Calculated properties

| Formula | System | Functional | Result |
|---|---|---|---|
| third transition state in the aqueous cleavage of the Ge-N bond of GeF3-NHGe(OH)3 (a cluster model of the oxidised surface of a nitride of Ge) by HF with H3O⁺ | 3 further explicit waters, etchant at 1 mol/L, its parts already together, associative path; at this point: Ge-F forms and 2 H transfers | ωB97M-V/SMD//B3LYP-D4 | Wiberg bond order between the central Ge and the leaving N 0.57; partial charge on the central Ge from IAO population analysis 1.86 e; IAO atomic charge on the departing N atom -0.88 e; Wiberg bond index of the forming Ge–F bond 0.04 |
| the fourth transition state in the aqueous cleavage of the Ge-N bond of GeF3-NH2 (a cluster model of the oxidised surface of a nitride of Ge) by HCl | 3 further explicit waters, etchant at 1 mol/L, its parts already together, associative path; at this point: Ge-N breaks and 3 H transfers | ωB97M-V/SMD//B3LYP-D4 | Wiberg bond order between the central Ge and the leaving N 0.10; partial charge on the central Ge from IAO population analysis 1.69 e; IAO atomic charge on the departing N atom -0.84 e |
| third intermediate in the aqueous cleavage of the Ge-N bond of GeF3-NH2 (a cluster model of the oxidised surface of a nitride of Ge) by acid hydrolysis with H3O⁺ | 3 further explicit waters, etchant at 1 mol/L, associative path; at this point: adduct | ωB97M-V/SMD//B3LYP-D4 | Wiberg bond order between the central Ge and the leaving N 0.52; partial charge on the central Ge from IAO population analysis 1.84 e; IAO atomic charge on the departing N atom -0.74 e |